At the HISS level, interstitial N near the interface of SiO2 on Si3N4 (1.2 Å into the amorphous SiO2 from interface 1, bonded to 1 N at charge +3, bonded to 3 Si at charge -3) (remark: one site in one model; the defect moves or rebonds away from this site; its depth differs with its charge; the same calculation in HSE06 missed its lab check) shows a trap energy E_T − E_V for the +1/0 transition, with respect to the a-Si3N4 valence band of 1.01 eV and a trap energy E_T − E_V for the 0/-1 transition, with respect to the a-Si3N4 valence band of 2.06 eV.
At the HSE06 level, an N vacancy near the interface of Si3N4 on GaN(1-100) (1.6 Å into the GaN from interface 2, at a site bonded to 4 Ga) (remark: one site in one model; this method missed its lab check) shows a trap energy E_T − E_V for the 0/-1 transition, with respect to the a-Si3N4 valence band of 1.92 eV and an E_CBM(a-Si3N4) − ε(0/-1) of 2.52 eV.